First-principles data

formula & system & functional & result \\
\hline
a 5-atom Bi cluster on bare MgO(100) & lowest heaped or upright form & r2SCAN+rVV10 & min. d(Bi–Bi), intracluster 3.00 Å; shortest adsorbate–O(surface) distance 2.99 Å; q$_{B}$(cluster) -0.05 e; sum of the Hirshfeld spin moments of the cluster atoms 0.8 μ_B; adhesion energy from a single-point free-cluster reference at the supported geometry (positive if bound) 1.05 eV \\
3-atom bismuth cluster supported on clean CoSi$_{2}$(111) with Si-Co-Si trilayer termination & most stable isomer lying flat on the surface & r2SCAN+rVV10 & min. d(Bi–Bi), intracluster 3.20 Å; shortest adsorbate–Co(surface) distance 2.66 Å; q$_{B}$(cluster) 0.63 e; sum of the Hirshfeld spin moments of the cluster atoms 0.0 μ_B; adhesion energy from a single-point free-cluster reference at the supported geometry (positive if bound) 6.94 eV \\
Bi_5/(2×1)-O/Mo(110) (θ_O = 0.5 ML, O at 3-fold hollow sites) & energetically preferred 3D or upright adsorption geometry & r2SCAN+rVV10 & min. d(Bi–Bi), intracluster 3.02 Å; shortest adsorbate–O(surface) distance 2.88 Å; q$_{B}$(cluster) 0.40 e; sum of the Hirshfeld spin moments of the cluster atoms 0.0 μ_B; adhesion energy from a single-point free-cluster reference at the supported geometry (positive if bound) 6.70 eV \\